First-principles data

Task: estimate the RPBE result for N on Ge's site next to N on Ge's site in diamond-cubic Ge (Fd-3m) (at the measured lattice, charge 0, D3d symmetry) (remark: the cell may be too small).
Answer: ⟨d(N–Ge)⟩ (other N of the defect pair, 3 neighbors, 64-site cell, 1 k-point) 1.944 Å and interatomic distance d_N–Ge averaged over 3 Ge atoms adjacent to one member of the defect's N pair (single-k-point calculation, 64-site supercell) 1.944 Å